TaMo7 [#123], uniaxial strain ε = -2.4% along [110] by DFT (r2SCAN) → mean transverse strain 0.590 %